## C substituting for O in a stack of amorphous HfO₂ sandwiched between TiN(001) electrodes, 8.3 Å from the electrode's outer plane at interface 1, in the amorphous HfO2, at a site bonded to 3 Hf, 8.6×10¹³ per cm²
r²SCAN results
remark: one site in one model; includes a wider rearrangement of the stack; a lone defect's would differ; not checked against measurements
formation energy E_form at the metal electrode's Fermi level (chemical potentials from graphite and the O₂ molecule): 6.06 eV

## substitutional Mg_Hf in a Mo(110)/m-HfO₂(010)/Mo(110) stack with 5.6 excess O atoms per nm², 10.6 Å from the electrode's outer plane at interface 2, in the monoclinic HfO2, at a site bonded to 7 O, 9.4×10¹³ per cm²
r²SCAN results
remark: one site in one model; includes a wider rearrangement of the stack; a lone defect's would differ; not checked against measurements
formation energy at the electrode's Fermi level against hcp Mg and hcp Hf: 2.26 eV

## Ta vacancy in a stack of amorphous SiO2 between TaN(001) electrodes with 4.0 more O per nm², in the electrode's outer plane at interface 1, at a site bonded to 5 N + 1 O, 8.0×10¹³ per cm²
LAK results
remark: one site in one model; includes another atom's leaving its site; not checked against measurements
formation energy at the electrode's Fermi level (against bcc Ta): -0.52 eV

## F substituting for N in a stack of a-HfO₂ and a-SiO₂ between TiN(001) electrodes, with 1.7 extra O per nm², in the electrode's outer plane at interface 1 (with the amorphous HfO2), at a site bonded to 5 Ti, 8.6×10¹³ per cm²
r²SCAN results
remark: one site in one model; not checked against measurements
E_f(EF,electrode) relative to molecular F₂ and molecular N₂: -1.82 eV

## O vacancy in a sandwich of monoclinic HfO₂(001) between Ti₃AlC(001) electrodes, 4.1 Å from the electrode's outer plane at interface 1, in the monoclinic HfO2, at a site bonded to 4 Hf, 7.5×10¹³ per cm²
HSE results
remark: one site in one model; includes a false magnetism of the electrode; not checked against measurements
formation energy at the Fermi energy of the electrode, using the O₂ molecule as the chemical potential reference: 6.01 eV
ΔE(O at this site → O interstitial inside the metal electrode), negative if downhill: 2.02 eV
O scavenging energy with this site's O substituting at an already empty C site in the electrode (negative = energy gain): 0.74 eV
energy change on moving this site's O atom to the closer interface (negative if energetically favorable): 0.65 eV

## Cl on O's site in a stack of amorphous ZrO2 between TiN(001) electrodes with 5.2 more O per nm², 2.1 Å from the electrode's outer plane at interface 1, at a site bonded to 1 Ti + 2 Zr, 8.6×10¹³ per cm²
LAK results
remark: one site in one model; includes a wider rearrangement of the stack; not checked against measurements
E_f(EF,electrode) relative to molecular Cl₂ and molecular O₂: 3.22 eV